First-principles data

The etch step (*Si)2SiCl2 → the surface without it + SiCl2(g) (SiCl2 leaving; once the site has reacted with 1 HCl) on Si(111) covered by 1 ML Cl (one per top Si atom) (1.15 nm² cell) was studied in r2SCAN+rVV10 (remark: includes the strain of a crowded layer), where its ZPE correction to the activation energy equals -0.07 eV and its zero-point vibrational energy correction to the reaction energy, final state the separated products equals -0.11 eV.